| compound | symmetry | theory | remark | formation enthalpy [eV atom⁻¹] |
|---|---|---|---|---|
| SrPt₂Zn₃ | No. 191 | rev-vdW-DF2 | doubtful: it includes the strain energy of another functional's geometry | -0.6 |
| InAlWO₆ | No. 163 | DFT (LDA) | doubtful: it includes the strain energy of another functional's geometry | -2.6 |
| MgCdZn₂Se₂S₂ | No. 5 | DFT-HSE06 | - | -1.0 |
| BaPt₄Al | No. 216 | DFT-PBEsol | - | -0.5 |
| Mg₃Se₂Te | No. 44 | DFT-r2SCAN | - | -1.3 |
| BaSn₂Ge₂ | No. 139 | DFT-HSE06 | - | -0.2 |
| MgCd₂Zn₂Te₅ | No. 160 | DFT-PBEsol | - | -0.5 |
| Ti₄InGeC₂ | No. 187 | DFT-PBEsol | - | -0.8 |
| ScHf₃Ti₂ | No. 189 | PBEsol+SOC | doubtful: it includes the strain energy of another functional's geometry | 0.0 |
| MgRhPtAu | No. 47 | SCAN | doubtful: it includes the strain energy of another functional's geometry | -0.5 |
| BaMg2Zn2 | I4/mmm | DFT-HSE06 | doubtful: it includes the strain energy of another functional's geometry | -0.1 |
| Sc4As3Se | Pm-3m | DFT-r2SCAN | - | -1.7 |
| Ca₂Zn₃Al | No. 8 | r2SCAN+SOC | - | -0.3 |
| TiAl2 | Cmmm | PET-OMat-S (machine-learned potential) | - | -0.4 |
| CuTl₃As₂Se₂ | No. 115 | PET-OMat-S (machine-learned potential) | - | 0.0 |
| MgAgAs-type TiPtGe | - | LAK | - | -1.0 |